First-principles data

| Compound | Symmetry | System | Method | Remark | E_surf [J m-2] |
|---|---|---|---|---|---|
| WPt2Ni | I4/mmm | (100) surface, 9.5 Å film | r2SCAN meta-GGA | - | 2.68 |
| Mg2GeSi2O8 | C2/m | (001) surface, 15.2 Å film | rigid-ion Morse (force field) | - | 1.81 |
| Ca2PtAu | P4/mmm, tetragonal | (110)-oriented surface, 12.4 Å film | MACE-MPA-0 (machine-learned potential) | - | 0.61 |
| Zr2TiAl3 | P6_3/mmc, hexagonal | (10-10)-oriented surface, 9.3 Å film | r2SCAN meta-GGA | - | 1.72 |
| Sr3Cu4Al2 | C2/m, monoclinic | (110)-oriented surface, 8.0 Å film | DFT (PBEsol) | - | 1.00 |
| CuGeAsSe | R3m, rhombohedral | (11-20)-oriented surface, 3.9 Å film | vdW-DF2 | doubtful: it includes the strain energy of another functional's geometry | 0.36 |
| CaRhZn | Pnma, orthorhombic | (010)-oriented surface, 13.1 Å film | DFT-LDA | doubtful: it includes the strain energy of another functional's geometry | 1.43 |
| CaCo2Sb2 | I4/mmm | (101) surface, 11.8 Å film | DFT (PBEsol) | doubtful | 1.12 |